Computed values

unsupported (101) nanosheet comprising 5 cationic layers of t-HfO2 (P42/nmc), indexed with a = 3.6 Å, b = 3.6 Å, c = 5.2 Å, coverage of 2 H2O per 45 Å² on each surface by PBEsol on r2SCAN+rVV10 geometries (remark: the same calculation in r2SCAN+rVV10 missed its lab check; the bare film is only metastable; it may have no barrier to the lower form; only metastable) -> adsorption energy per H2O relative to the bare film (negative if favorable) -1.470 eV
polar o-phase (Pca21) Hf0.5Zr0.5O2 (011) film with 8 layers of metal ions and vacuum on both sides, spontaneous polarization along c, Hf and Zr on alternating atomic planes, 2 F⁻ per 37 Å² added at the positive surface with an equal number of O exchanged for F at the negative one by LDA on r2SCAN+rVV10 geometries (remark: not checked against measurements; includes the effect of the field from its faces' net charge; the bare film is only metastable; it may have no barrier to the lower form; only metastable) -> ΔE per added surface charge pair vs. the bare slab (HF consumed, H2O released, ΔE < 0 is favorable) -2.669 eV